monoclinic Ag$_{2}$HgSiSeS$_{3}$ (space group Cm) | DFT (r2SCAN) | rms displacement of S along the a axis at 298 K: 0.139 Å | b-axis RMS displacement of S at 298 K: 0.129 Å | 298 K rms displacement ⟨u_c²⟩^(1/2) of sulfur atoms: 0.131 Å
CeCu₂Si₂ (space group No. 139) | vdW-DF-cx | m$_{spin}$(Ce): 0.00 μ_B [measured: ordered moment 0.1 μB (ThCr2Si2 type, for Ce, incommensurate spin-density-wave order, neutron diffraction)]
paralstonite Ba$_{0.5}$Ca$_{0.5}$CO$_{3}$, at 300 K | DFT (r2SCAN) | percentage of the inverse lifetime of heat-carrying phonons due to four-phonon collisions: 11 | percentage contribution of tunneling to thermal conductivity: 24
SrAgP (space group P63/mmc) | r2SCAN + SOC (remark: The undoped crystal's own electrons and holes change the coefficient by 10 μV/K or more up to 10¹⁸ per cm³ at 600 K and up to 10¹⁹ at 900 K, and the second set's often at heavier doping and lower temperature too. Those values hang on the gap, and on giving electrons and holes the same relaxation time. r2SCAN usually makes a gap too narrow. HSE06 gives these bands a gap of 0.89 eV) | undoped c-axis Seebeck coefficient at 300 K: 341 μV K⁻¹ | undoped c-axis Seebeck coefficient at 600 K: 164 μV K⁻¹
tetragonal MnCo$_{2}$GaN (space group P4/mmm) | r2SCAN + SOC | m$_{L}$(Ga) with spins along the a direction: -0.002 μ_B
rhombohedral Ba$_{8}$Au$_{3}$Zn (space group R-3m), 197Au Mössbauer effect | r2SCAN+rVV10 | quadrupolar splitting for Au: -0.46 mm/s | main component V$_{zz}$ of the EFG tensor at Au: -4.22 ×10²¹ V/m² | asymmetry parameter of the electric field gradient at Au: 0.39
BaBi2Ga2O7 (space group C2) | DFT (r2SCAN) | rms displacement of Ga along the a axis at 298 K: 0.091 Å | b-axis RMS displacement of Ga at 298 K: 0.093 Å | 298 K rms displacement ⟨u_c²⟩^(1/2) of gallium atoms: 0.113 Å | rms displacement of O along the a axis at 298 K: 0.125 Å | b-axis RMS displacement of O at 298 K: 0.123 Å | 298 K rms displacement ⟨u_c²⟩^(1/2) of oxygen atoms: 0.141 Å
tetragonal Sr$_{2}$Pd$_{4}$AuSb$_{3}$ (space group P-4m2) | DFT (r2SCAN) | Au quadrupolar coupling constant C$_{Q}$ (absolute value): 174 MHz | highest Au NQR frequency: 86.9 MHz
BaCaIr2Si2 (space group P4mm) | r2SCAN+rVV10 | main component V$_{zz}$ of the EFG tensor at Ba: -10.8 ×10²¹ V/m² | asymmetry parameter of the electric field gradient at Ba: 0.00 | Ba quadrupolar coupling constant C$_{Q}$ (absolute value): 61.5 MHz | highest Ba NQR frequency: 30.8 MHz | main component V$_{zz}$ of the EFG tensor at Ca: -0.86 ×10²¹ V/m² | asymmetry parameter of the electric field gradient at Ca: 0.00
monoclinic CsCuHgS$_{2}$ (space group P2/c) | r2SCAN+rVV10 | main component V$_{zz}$ of the EFG tensor at Hg: -18.5 ×10²¹ V/m² | asymmetry parameter of the electric field gradient at Hg: 0.50 | Hg quadrupolar coupling constant C$_{Q}$ (absolute value): 173 MHz | highest Hg NQR frequency: 90.0 MHz
orthorhombic Sr$_{2}$Au$_{2}$Bi (space group Immm), 197Au Mössbauer effect | r2SCAN+rVV10 | quadrupolar splitting for Au: 3.84 mm/s | main component V$_{zz}$ of the EFG tensor at Au: 34.8 ×10²¹ V/m² | asymmetry parameter of the electric field gradient at Au: 0.49
Ba2CaUO6 (space group C2/m), U vacancy | r2SCAN with HSE06 band edges (remark: further charges may be stable) | (4+/3+) thermodynamic transition level above the valence band edge: 0.40 eV